[r2SCAN] SrO in Fm-3m, cleavage on the (111) plane, cut between atomic planes 1.49 Å apart, with Sr outermost on one side and O on the other: rigid separation energy (at a rigid opening of 1.05 Å) = 3.110 J/m², rigid separation energy (at a rigid opening of 1.4 Å) = 4.509 J/m², rigid separation energy (at a rigid opening of 1.9 Å) = 5.900 J/m², rigid separation energy (at a rigid opening of 2.6 Å) = 6.837 J/m², rigid separation energy (at a rigid opening of 3.6 Å) = 7.400 J/m²
[r2SCAN] cubic aluminum nitride (AlN) in F-43m, cleavage fracture on (100) planes, fracture surfaces ending in N and Al layers respectively, originally 1.09 Å apart: rigid separation energy (at a rigid opening of 0.15 Å) = 0.271 J/m², rigid separation energy (at a rigid opening of 0.3 Å) = 1.011 J/m², rigid separation energy (at a rigid opening of 0.45 Å) = 2.094 J/m², rigid separation energy (at a rigid opening of 0.6 Å) = 3.390 J/m², rigid separation energy (at a rigid opening of 0.66 Å) = 3.940 J/m², rigid separation energy (at a rigid opening of 0.8 Å) = 5.204 J/m²
[r2SCAN] SrTiO3 in Pm-3m, cleavage on the (111) plane, cubic perovskite structure, a cut that shares one atomic plane's atoms between the two sides, with O outermost on one side and Sr and O on the other (remark: in r2SCAN the structure is unstable, or nearly so, even before it's strained; this cut was chosen for its relaxed work, and a flat one may break fewer bonds): rigid separation energy (at a rigid opening of 1.4 Å) = 3.819 J/m², rigid separation energy (at a rigid opening of 1.9 Å) = 4.578 J/m², rigid separation energy (at a rigid opening of 2.6 Å) = 5.091 J/m², rigid separation energy (at a rigid opening of 3.6 Å) = 5.347 J/m²
[PBEsol] hexagonal cobalt (Co) in P6_3/mmc, cleavage fracture on (11-20) planes, cut across the 1.23 Å interlayer gap: rigid separation energy (at a rigid opening of 1.05 Å) = 3.182 J/m², rigid separation energy (at a rigid opening of 1.4 Å) = 4.079 J/m², rigid separation energy (at a rigid opening of 1.9 Å) = 4.977 J/m², rigid separation energy (at a rigid opening of 2.6 Å) = 5.664 J/m², rigid separation energy (at a rigid opening of 3.6 Å) = 6.005 J/m², rigid separation energy (rigidly separated, far apart) = 6.089 J/m²
[r2SCAN] hexagonal hafnium diboride (HfB2) in P6/mmm, cleavage fracture on (10-10) planes, structure type: AlB2, bulk layer spacing at the cut: 0.91 Å, terminations of the two faces: Hf/B (remark: r2SCAN probably overstates the clean faces' magnetism): rigid separation energy (at a rigid opening of 1.05 Å) = 4.967 J/m², rigid separation energy (at a rigid opening of 1.4 Å) = 6.210 J/m², rigid separation energy (at a rigid opening of 1.9 Å) = 7.372 J/m², rigid separation energy (at a rigid opening of 2.6 Å) = 8.453 J/m², rigid separation energy (at a rigid opening of 3.6 Å) = 9.244 J/m², rigid separation energy (rigidly separated, far apart) = 9.597 J/m²
[r2SCAN] cubic aluminum antimonide (AlSb) in F-43m, cleavage fracture on (111) planes, fracture surfaces ending in Al and Sb layers respectively, originally 2.67 Å apart (remark: may depend on the slab's thickness): rigid separation energy (rigidly separated, far apart) = 2.217 J/m²
[r2SCAN] cubic copper (Cu) in Fm-3m, decohesion at a (111) layer of aluminum atoms substituting for copper, Al areal density 9.04 nm⁻², i.e. 1 per 2 in-plane primitive cells, uncharged cell, interlayer spacing 2.06 Å at the cut: rigid separation energy (rigidly separated, far apart) = 2.762 J/m²
[r2SCAN] cubic CuBe in Pm-3m, cleavage fracture on (110) planes, interlayer spacing 1.89 Å at the cut, mixed Cu/Be termination on both faces: rigid separation energy (at a rigid opening of 0.15 Å) = 0.123 J/m², rigid separation energy (at a rigid opening of 0.3 Å) = 0.424 J/m², rigid separation energy (at a rigid opening of 0.45 Å) = 0.816 J/m², rigid separation energy (at a rigid opening of 0.6 Å) = 1.239 J/m², rigid separation energy (at a rigid opening of 0.8 Å) = 1.788 J/m², rigid separation energy (at a rigid opening of 1.05 Å) = 2.392 J/m²
[r2SCAN] cubic vanadium carbide (VC) in Fm-3m, cleavage fracture on (110) planes, interlayer spacing 1.47 Å at the cut, mixed V/C termination on both faces (remark: r2SCAN probably overstates the clean faces' magnetism): rigid separation energy (at a rigid opening of 0.15 Å) = 0.251 J/m², rigid separation energy (at a rigid opening of 0.3 Å) = 0.843 J/m², rigid separation energy (at a rigid opening of 0.45 Å) = 1.597 J/m², rigid separation energy (at a rigid opening of 0.53 Å) = 2.022 J/m², rigid separation energy (at a rigid opening of 0.6 Å) = 2.394 J/m², rigid separation energy (at a rigid opening of 0.8 Å) = 3.392 J/m²
[r2SCAN] hexagonal tantalum nitride (TaN) in P-6m2, decohesion at a (10-10) layer of phosphorus atoms substituting for nitrogen, WC structure type, 2.95 P/nm² = 1 per 4 primitive 2D cells, no net cell charge, interplanar spacing at the cut 1.70 Å, terminations N and Ta on the two faces (remark: r2SCAN probably overstates the clean faces' magnetism; the guest affects this cut only indirectly): rigid separation energy (at a rigid opening of 0.25 Å) = 0.702 J/m², rigid separation energy (at a rigid opening of 0.45 Å) = 1.809 J/m², rigid separation energy (at a rigid opening of 0.51 Å) = 2.166 J/m², rigid separation energy (at a rigid opening of 0.65 Å) = 2.989 J/m², rigid separation energy (at a rigid opening of 0.9 Å) = 4.274 J/m², rigid separation energy (at a rigid opening of 1.4 Å) = 5.730 J/m²
[r2SCAN] MoSi2 in I4/mmm, cleavage through a sheet of Si on Mo sites in the (001) plane, C11b structure, 2.44 Si per nm² or 1 per 4 primitive cells of the plane, neutral cell, cut between atomic planes 1.33 Å apart, with Si outermost on both sides: rigid separation energy (at a rigid opening of 0.25 Å) = 0.347 J/m², rigid separation energy (at a rigid opening of 0.45 Å) = 0.878 J/m², rigid separation energy (at a rigid opening of 0.52 Å) = 1.078 J/m², rigid separation energy (at a rigid opening of 0.65 Å) = 1.447 J/m², rigid separation energy (at a rigid opening of 0.9 Å) = 2.107 J/m², rigid separation energy (at a rigid opening of 1.4 Å) = 3.102 J/m²
[r2SCAN] hexagonal zirconium (Zr) in P6_3/mmc, cleavage fracture on (10-10) planes, cut across the 1.87 Å interlayer gap (remark: r2SCAN probably overstates the clean faces' magnetism): rigid separation energy (at a rigid opening of 1.4 Å) = 2.004 J/m², rigid separation energy (at a rigid opening of 1.9 Å) = 2.615 J/m², rigid separation energy (at a rigid opening of 2.6 Å) = 3.160 J/m², rigid separation energy (at a rigid opening of 3.6 Å) = 3.494 J/m², rigid separation energy (rigidly separated, far apart) = 3.617 J/m²
[r2SCAN+rVV10] trigonal zirconium disulfide (ZrS2) in P-3m1, cleavage fracture on (0001) planes, 1T polytype, cleaved between atomic planes 2.97 Å apart, S-terminated on both sides: rigid separation energy (at a rigid opening of 1.05 Å) = 0.128 J/m², rigid separation energy (at a rigid opening of 1.4 Å) = 0.168 J/m², rigid separation energy (at a rigid opening of 1.9 Å) = 0.210 J/m², rigid separation energy (at a rigid opening of 2.6 Å) = 0.245 J/m², rigid separation energy (at a rigid opening of 3.6 Å) = 0.272 J/m², rigid separation energy (rigidly separated, far apart) = 0.311 J/m²
[r2SCAN] cubic rhodium metal (Rh) in Fm-3m, decohesion at a (111) layer of indium atoms substituting for rhodium, In areal density 4.0 nm⁻², i.e. 1 per 4 in-plane primitive cells, uncharged cell, interlayer spacing 2.19 Å at the cut (remark: r2SCAN probably overstates the clean faces' magnetism): rigid separation energy (at a rigid opening of 0.25 Å) = 0.394 J/m², rigid separation energy (at a rigid opening of 0.45 Å) = 0.977 J/m², rigid separation energy (at a rigid opening of 0.65 Å) = 1.578 J/m², rigid separation energy (at a rigid opening of 0.9 Å) = 2.234 J/m², rigid separation energy (at a rigid opening of 1.4 Å) = 3.139 J/m², rigid separation energy (at a rigid opening of 2.2 Å) = 3.781 J/m²
[r2SCAN] cubic titanium nitride (TiN) in Fm-3m, decohesion at a (100) layer of tantalum atoms substituting for titanium, Ta sheet, 2.79 per nm² or 1 per 4 primitive cells of the plane, charge-balanced cell, separation between atomic planes 2.12 Å apart, outermost atoms Ti and N on either side: rigid separation energy (at a rigid opening of 2.2 Å) = 3.276 J/m², rigid separation energy (rigidly separated, far apart) = 3.607 J/m²
[r2SCAN] cubic sodium chloride (NaCl) in Fm-3m, cleavage fracture on (110) planes, interlayer spacing 1.98 Å at the cut, mixed Na/Cl termination on both faces: rigid separation energy (at a rigid opening of 0.15 Å) = 0.020 J/m², rigid separation energy (at a rigid opening of 0.64 Å) = 0.223 J/m²
[r2SCAN] orthorhombic nickel monosilicide (NiSi) in Pnma, cleavage fracture on (100) planes, MnP-type cell with c > a > b, cleaved at a 0.73 Å layer spacing, leaving Si atoms topmost on each face: rigid separation energy (at a rigid opening of 0.15 Å) = 0.138 J/m², rigid separation energy (at a rigid opening of 0.3 Å) = 0.493 J/m², rigid separation energy (at a rigid opening of 0.45 Å) = 0.969 J/m², rigid separation energy (at a rigid opening of 0.6 Å) = 1.492 J/m², rigid separation energy (at a rigid opening of 0.8 Å) = 2.178 J/m², rigid separation energy (at a rigid opening of 1.05 Å) = 2.936 J/m²